First-principles data

Within HSE06 on r²SCAN geometries, an O atom (bonded to 1 In and 3 Zn at 1.95 to 2.18 Å) in low-density a-InGaZnO4 (ρ = 5.53 g/cm³) (sample 1, generated by quenching, no defect introduced) (remark: such values missed their lab check; a learned potential made the glass) is found to have a ¹⁷O C_Q of 2.63 MHz.